Simulation summary

[MACE-MPA-0 (machine-learned potential)] monoclinic CdZrSi₂O₇ (C2), [100] axis strained uniaxially by -4.5%: volume = 12.6 Å³ per atom